DFT results

1. a-InGaZnO$_{4}$ (cooling rate 270 K/ps), Zn atom (bonded to 4 O at 1.92 to 2.19 Å), undefected host, quenched structure no. 3: DFT-r2SCAN (remark: such values missed their lab check; a learned potential made the glass) ⁶⁷Zn quadrupole coupling C_Q (eQV_zz/h) 28.6 MHz, asymmetry η$_{Q}$ of the quadrupole coupling tensor 0.33